Calculated properties

We ran HSE06 hybrid DFT on F on S's site in free-standing monolayer 1T-HfS2 (remark: depends on the cell's size; not checked against measurements) and found that its formation energy of the neutral defect, referenced to F2 gas and α-S is -1.66 eV.
When Co_1 on Rh(111) is calculated with DFT (PBEsol), the nearest Rh neighbor distance in the transition-state geometry of the most favorable hop is 2.27 Å, the height h at the TS of the most favorable hop, above the top atom of the clean surface is 1.76 Å, the Bader charge at the transition state for the most favourable hop is 0.31 e and the unsigned Hirshfeld spin moment of the adatom in the transition state for the easiest hop is 2.16 Bohr magnetons.
We ran LAK on r2SCAN geometries on an In atom (bonded to 6 O; 3.94 Å from the defect) at an O vacancy holding one H (charge +1; as H on metal; the missing O was bonded to 2 In and 2 Zn; nearest metals Zn at 1.9 Å, In at 2.0 Å, In at 2.4 Å, Zn at 2.5 Å and Zn at 3.8 Å) in amorphous InGaZnO4 (remark: such values missed their lab check, which had only other elements; a learned potential made the glass) and found that its ¹¹⁵In nuclear quadrupole coupling constant (C_Q) is -105 MHz.
When OH adsorbed on Si(111) with monolayer CH3 termination of the top Si atoms (coverage 0.87 per nm², intact) is calculated with r2SCAN+rVV10 (remark: a bond of the surface opens; some Bader basins are ill defined), the sum of the net atomic Bader charges over the adsorbate is -0.86 e.